DFT results

- wurtzite AsGa: DFT-PBEsol shear modulus (Hill average) 40.99 GPa, Young's modulus (Hill average) 103.1 GPa, energy relative to the zinc blende structure 11.62 meV/atom [experimental value: AsGa (phase not stated): shear modulus 46.6 GPa (isotropic average); AsGa (zincblende, F-43m): Young's modulus 120 GPa]
- K2PdC2 (space group P-3m1), on the lattice of Rb2PdC2: DFT-PBEsol shear modulus (Hill average) 13.79 GPa, Young's modulus (Hill average) 35.40 GPa, elastic constant C11 26.23 GPa, elastic constant C12 7.77 GPa, elastic constant C13 5.72 GPa
- KLaO6Ru2 (space group P4/mmm): SevenNet-l3i5 (machine-learned potential) shear modulus (Hill average) 58.60 GPa, Young's modulus (Hill average) 157.4 GPa, elastic constant C11 270.5 GPa, elastic constant C12 93.35 GPa, elastic constant C13 132.5 GPa, elastic constant C33 251.1 GPa
- cubic O3PbTi (space group Pm-3m): DFT-r2SCAN shear modulus (Hill average) 106.8 GPa, Young's modulus (Hill average) 271.5 GPa, elastic constant C11 334.8 GPa, elastic constant C12 128.7 GPa, elastic constant C44 109.5 GPa [experimental value: C11 234 GPa (cubic paraelectric, 783 K), C44 62 GPa (cubic paraelectric, 783 K); O3PbTi (P4mm): Young's modulus 81 GPa (298 K)]
- Mg2SSe (space group P-4m2): AM05 shear modulus (Hill average) 17.28 GPa, Young's modulus (Hill average) 46.58 GPa, elastic constant C11 80.37 GPa, elastic constant C12 28.61 GPa, elastic constant C13 44.67 GPa
- NaLi5Bi2 (space group P3m1): PET-OMat-S+D3(BJ) (machine-learned potential) shear modulus (Hill average) 20.72 GPa, Young's modulus (Hill average) 49.34 GPa, elastic constant C11 64.98 GPa, elastic constant C12 13.67 GPa, elastic constant C13 5.10 GPa, elastic constant C33 62.18 GPa
- Ge4NbPbSi2 (space group Pm): SevenNet-l3i5 (machine-learned potential) shear modulus (Hill average) 18.70 GPa, Young's modulus (Hill average) 50.73 GPa, Poisson's ratio (Hill average) 0.356, longitudinal speed of sound in a polycrystal 3.683 km/s, transverse speed of sound in a polycrystal 1.740 km/s, elastic Debye temperature 208.9 K
- AgGeAs (space group P42/mmc): PET-OMAD-S (machine-learned potential) shear modulus (Hill average) 12.85 GPa, Young's modulus (Hill average) 36.22 GPa, elastic constant C11 137.9 GPa, elastic constant C12 42.78 GPa, elastic constant C13 38.67 GPa, elastic constant C33 95.76 GPa